First-principles data

* amorphous Ta2O5 with 4.7 OH per 100 Å² of surface, reaction C5H13O3Si* + H* → C5H14O3Si at a full inhibitor layer of trimethoxy(propyl)silane (bound by Si(nPr)(OMe)3 + H* → SiC5H13O2* + CH4O; 1.6 per nm²), slab cell with a surface area of 1.27 nm²: ωB97M-V//r²SCAN+rVV10 (remark: r2SCAN+rVV10 missed its lab check on layers' densities and losses; a higher saddle may lie on the way; one patch of a glass that a learned potential made; other bonds change too; the slab has a lower form) energy barrier 1.44 eV
* gaseous ReO(NH2), name: amidooxorhenium: ωB97M-V//ωB97X-D3(BJ) (remark: not checked against measurements; a ground state's spin is unsure) electron affinity E(optimized neutral) − E(optimized anion) 1.40 eV, vertical photodetachment energy of the anion 1.59 eV
* pristine Cu(111), reaction Hf(NMe2)4 → C8H23HfN4* + H* (by C-H scission; Hf(NMe2)4 = tetrakis(dimethylamido)hafnium) at a full inhibitor layer of ethanol (bound by EtOH → C2H5O* + ½ H2; 4.7 per nm²), less one molecule per cell,, slab cell with a surface area of 1.48 nm²: r²SCAN+rVV10 (remark: not checked against measurements; from a constrained structure, not a true saddle; the inhibitors move aside, over an unknown barrier) transition-state energy relative to the separated reactants 0.35 eV, activation barrier relative to the adsorbed state 1.34 eV
* amorphous SiO2 with 4.1 OH per 100 Å² of surface, reaction Ru(tmm)(CO)3 → Ru(tmm)(CO)2* + CO (Ru(tmm)(CO)3 = tricarbonyl(trimethylenemethane)ruthenium) at a full inhibitor layer of acetic acid (bound by AcOH + OH* → C2H3O2* + H2O; 3.4 per nm²), less one molecule per cell,, slab cell with a surface area of 1.45 nm²: r²SCAN+rVV10 (remark: one patch of a glass that a learned potential made; the slab has a lower form) reacting Ru···O separation at the transition state 3.43 angstrom, reacting Ru···C separation at the transition state 2.95 angstrom
* hydroxylated m-HfO2(-111) slab with 2.3 singly coordinated and 2.3 bridge-bonded OH groups per nm² of surface, N atom (in C6H17HfN2; bonded to 2 C and Hf) of the adsorbed product of the step O-Hf(NEtMe)3* → O-HfH(NEtMe)2* + MeN=CHMe (earlier: Hf(NEtMe)4 binds at O-H and loses NEtMe as HNEtMe), surface coverage 0.76 nm⁻²: r²SCAN ΔSCF on r²SCAN+rVV10 geometries (remark: its lab check passed, but had no case like this; the product may have lower forms) N 1s BE (vs. E_vac of the adsorbate-free surface, one-point calibration to experiment) 402.51 eV
* Mg and Zr co-doped wurtzite AlN (8.33% and 8.33% of cation sites, respectively), zero stress, one Al40Mg4Zr4N48 special quasirandom structure (SQS): PBEsol (remark: not checked against measurements) a lattice parameter 3.183 angstrom, lattice parameter c 5.007 angstrom
* aqueous cleavage of the Hf-O bond of Hf(OH)3-OAl(OH)2(H2O) (a cluster model of doped or mixed HfO2) by HF, extra explicit waters: 3, etchant: 1 M, path: new group binds to the metal first: ωB97M-V/C-PCM//B3LYP-D4 (remark: this method missed its lab check; the change with temperature is unreliable; the metal has fewer neighbors than in many solids, so may react far more easily than its film; the metal may hold too few waters; ωB97M-V's barriers on metals are below measured ones; forms with a further bridge, which can be much lower, were left out) log₁₀(k_TST/s⁻¹) per bond (80 °C, [etchant] = 1 M) 3.6
* the gas-phase dissociation ReOF4 → ReF4 + O: ωB97M-V//ωB97X-D3(BJ) (remark: not checked against measurements) bond dissociation energy D_0 6.05 eV
* amorphous phase of InGaZnO4 (3 K/ps quench), O atom (bonded to 3 Ga; 2.69 Å from the defect) at an O vacancy holding one H (charge -1; as H on metal; the missing O was bonded to 2 Ga and 2 Zn; nearest metals Zn at 1.3 Å, Zn at 1.6 Å, Ga at 2.3 Å, In at 2.8 Å and Ga at 3.2 Å): HSE06 on r²SCAN geometries (remark: such values missed their lab check; a learned potential made the glass; it may ionize in a larger cell; metals trap two of the electrons, and in HSE06 such forms are almost never as stable as charge +1) oxygen-17 quadrupolar coupling C_Q 6.11 MHz
* mono-F-terminated Si(100)-(2×1) (one F bonded to each dimer atom), etch step (*Si)2(*SiF)GeF + F2(g) → (*Si)2GeF2 + *SiF2 (F2 breaking the Ge-Si dimer bond; Ge in place of the reacting Si atom), A = 1.18 nm² per surface cell: r²SCAN+rVV10 (remark: not checked against measurements) energy of the product relative to the separated reactants -7.67 eV
* gaseous NbBr, name: niobium monobromide: CCSD(T)//ωB97X-D3(BJ) (remark: not checked against measurements) VIE 7.18 eV, IE_ad 7.07 eV, EA (vertical) 1.06 eV
* amorphous multicomponent oxide with In, Ga and Zn cations in a mole ratio of 1:1:4, Zn atom (bonded to 4 O; 3.22 Å from the defect) at interstitial H (charge -1; as H on metal; nearest metals Zn at 1.7 Å, In at 1.8 Å, Zn at 2.6 Å, Ga at 3.2 Å and Zn at 3.2 Å): HSE06 on r²SCAN geometries (remark: such values missed their lab check; a learned potential made the glass; usually not the lowest form at this charge) zinc-67 quadrupolar coupling C_Q 16.1 MHz